Simulation summary

Task: estimate the PBEsol+D3 result for the (11-20) face of cadmium zinc selenide (Cd2ZnSe3) (P3m1, #156) (8.4 Å thick film).
Answer: conduction band minimum below the vacuum level 4.29 eV

Q: What does PBEsol give for BeCN2(1 1 0) (I-42d, #122) (13.6 Å thick film)?
A: The computed E_g is 4.10 eV.

Task: estimate the HSE06 result for the (110) surface of Ta5W4Cu (P4/mmm) (9.1 Å film) (remark: doubtful: it includes the strain energy of another functional's geometry).
Answer: surface energy γ 2.98 J/m²

Task: estimate the r²SCAN result for an isolated sheet of Bi5SbS3Te6 (remark: doubtful).
Answer: E_vac − E_VBM 5.37 eV